Simulation summary

At the DFT-PBE level, In2Ga3AlSb6 in Cm, no. 8 shows a unit-cell edge length a of 23.37 Å, a unit-cell edge length b of 4.494 Å, a c of 7.799 Å, a mass density of 5.143 g cm⁻³, a mean nearest-neighbour distance of 2.720 Å and an angle between the a and c axes of the conventional cell of 109.4 °.